DFT results

Crystal, Symmetry, Case, Method, Remark, Result
PtEu₂, Fm-3m, -, DFT (PBEsol), -, D_calc 9.730 g/cm³; mean NN distance 3.024 Å; unit-cell edge length a 6.984 Å; mean bond length between the Eu site and its 3 nearest neighbours 3.024 Å
tetragonal silicon disulfide, -, shear strain of +2.4% between the [110] and [001] directions, DD-r2SCANH, -, theoretical Eg 4.96 eV
Mn₄BeMgSe₆, P3m1, -, DFT (PBEsol), -, DOS near EF (about ±0.4 eV) 0.328 states/eV per atom; degree of spin polarisation around EF -49.30 %; largest on-site spin moment 4.151 μ_B
BiPd₉Fe₂, I4/mmm, under an applied pressure of 5 GPa, DFT (r2SCAN), not the ground state, magnetic moment per atom 0.76 μB/atom
Pb₂HfBaO₆, P4mm, -, SevenNet-l3i5 (machine-learned potential), doubtful: it relaxed to a cell whose proportions differ from the given one's by over 8%, formation enthalpy -2.11 eV per atom
Ni₉Ru₂Cr, P4/mmm, -, OFR2, doubtful: it includes the strain energy of another functional's geometry, formation enthalpy 0.12 eV per atom
Cu₂ErMg, Fm-3m, -, DFT (r2SCAN), not the ground state; without LO-TO splitting, top zone-centre optical mode 236 cm⁻¹
Zn₂Os₂LaC, P4/mmm, -, DFT (PBEsol), -, formation enthalpy -0.16 eV per atom